DFT results

Within optB86b-vdW on r2SCAN geometries, gold in an interstitial position in Ta₄N₃ (No. 139) (ordered-vacancy NaCl-type structure) (remark: not checked against measurements) is found to have a solution energy (against bulk Au) of 5.79 eV.